Calculated properties

RPBE on r2SCAN geometries gives Ge_Pt at the (111) intrinsic stacking fault in cubic platinum in Fm-3m, cubic (remark: not checked against measurements) a segregation energy at the site closest to the fault plane (negative = bound) of -0.068 eV.
HSE06 on r2SCAN geometries (VASP) gives interstitial hydrogen at a coherent (111) twin boundary in cubic indium(III) phosphide in F-43m, cubic (rotation-type twin, total supercell charge +1) (remark: not checked against measurements; a relaxation didn't converge; uncertain by about 0.005 eV from the potential step across the fault) a minimum segregation energy over sites in the planar fault, for the side of the polar fault on which the defect has the lower energy, negative if bound to the fault of -0.008 eV and a minimum segregation energy over sites near the planar fault, for the side of the polar fault on which the defect has the lower energy, negative if bound to the fault of -0.039 eV.
r2SCAN+rVV10 on rescaled rev-vdW-DF2 geometries gives one Pd atom filling a single Co vacancy 0.9 Å beneath the Co/Si-terminated (100) facet of CoSi (remark: the same calculation in rev-vdW-DF2 missed its lab check on pure metals; the slab may have a lower magnetic state) an E<sub>seg</sub> (vs. equivalent site 4.3 Å deep, negative when this site is preferred) of -0.70 eV.
r2SCAN+rVV10 on rescaled rev-vdW-DF2 geometries gives one rhodium atom incorporated in delta-phase Ni<sub>2</sub>Si at the nickel lattice site 0.7 Å below the (100) surface terminated by nickel (b < a < c setting) (remark: the same calculation in rev-vdW-DF2 missed its lab check on pure metals) an E<sub>seg</sub> (vs. equivalent site 3.8 Å deep, negative when this site is preferred) of 0.00 eV.
BEEF-vdW on rescaled rev-vdW-DF2 geometries predicts that substitutional Ru at the Si site 0.4 Å below the Sc-terminated ScSi(010) surface (in the c < a < b setting) (remark: the same calculation in rev-vdW-DF2 missed its lab check on pure metals; reference state: run without spin, though it may be magnetic) has an E<sub>seg</sub> (vs. equivalent site 5.4 Å deep, negative when this site is preferred) of -0.20 eV.
PBEsol on r2SCAN geometries gives V on Hf's site at the I2 stacking fault on (0001) in Hf in P63/mmc (remark: not checked against measurements; this method finds another magnetic state) a segregation energy at the site closest to the fault plane (negative = bound) of -0.069 eV and a segregation energy at the lowest-energy site near the fault (negative = bound) of -0.093 eV.
PBEsol on rescaled r2SCAN geometries (VASP) predicts that the Se vacancy at the I2 stacking fault on (0001) in CdSe in P63mc (charge 0) (remark: not checked against measurements) has a segregation energy at the site closest to the fault plane (negative = bound) of 0.028 eV and a segregation energy at the lowest-energy site near the fault (negative = bound) of -0.006 eV.
RPBE on rescaled rev-vdW-DF2 geometries gives Si in place of one Ni atom 1.4 Å below the Al-terminated NiAl(100) surface (remark: the same calculation in rev-vdW-DF2 missed its lab check on pure metals; metastable, as the impurity lies over 1 eV lower away from the site) an E<sub>seg</sub> (vs. equivalent site 4.3 Å deep, negative when this site is preferred) of -0.31 eV.
PBEsol on r2SCAN geometries predicts that Li on Ti's site at the top of the slip by 1/3[-12-10] on (10-10) in Ti in P63/mmc (remark: not checked against measurements) has a segregation energy at the site closest to the fault plane (negative = bound) of 0.109 eV and a segregation energy at the lowest-energy site near the fault (negative = bound) of -0.107 eV.
RPBE on rescaled rev-vdW-DF2 geometries predicts that Br in place of one Ti atom in the top plane of the Si/Ti-terminated C54-TiSi2(131) surface (axes a < b < c, Br relaxes off the site) (remark: the same calculation in rev-vdW-DF2 missed its lab check on pure metals; metastable, as the impurity lies lower away from the site; reference state: a host atom moved far off its site; reference state: metastable, as a structure with a displaced host atom lies lower) has an E<sub>seg</sub> (vs. equivalent site 4.6 Å deep, negative when this site is preferred) of -5.12 eV.
RPBE on r2SCAN geometries gives the zirconium vacancy at a coherent twin boundary lying on a (111) cation plane in cubic zirconium mononitride in Fm-3m, cubic (remark: not checked against measurements; the reference site may not be converged) a segregation energy at the site closest to the fault plane (negative = bound) of 0.776 eV and a segregation energy at the lowest-energy site near the fault (negative = bound) of 0.179 eV.